{"formula": "Rb2NiBr4Cl2", "sg": "I4/mmm, tetragonal", "case": "neutral Rb vacancy, 36-atom host supercell, chemical potentials taken from the elemental phases", "xc": "GGA-PBEsol", "defect formation enthalpy ΔH_f [eV]": 4.54}